The (110) surface of PdAl (space group P213) (outer planes as cut: AlPd/Al/Al/AlPd at depths of 0.0/0.7/1.1/1.7 Å) was studied in RPBE//rev-vdW-DF2 (remark: not checked against measurements), where its specific surface energy (at mid-range chemical potentials) equals 1.59 J/m².